{"compound": "the gas-phase reaction CuCp(CNMe) → CuCp + CNMe", "system": "CNMe: methyl isocyanide", "method": "ωB97M-V//PBE0-D3(BJ)", "remark": "this method missed its lab check; unsure, as CCSD(T) disagrees", "reaction Gibbs free energy at 700 K and 1 bar [kJ/mol]": 88}